[r2SCAN + SOC] HfTe3 (space group P21/m), r2SCAN structure, axes b < a < c (remark: without dispersion, so weakly bound layers or chains may lie too far apart): average Fermi velocity = 6.68 ×10⁵ m/s
[r²SCAN] NaAuIn₂ (space group No. 63), r²SCAN meta-GGA geometry, axes labelled b, c, a from longest to shortest: average Fermi velocity = 8.71 ×10⁵ m/s
[r2SCAN + SOC] PdP₃ (palladium triphosphide) (space group No. 204), after r2SCAN structural relaxation: average Fermi velocity = 3.08 ×10⁵ m/s
[HSE] Rb₂LaNb₂O₇ (space group No. 63), structure relaxed with r2SCAN, axes chosen so that a > b > c: average Fermi velocity = 7.12 ×10⁵ m/s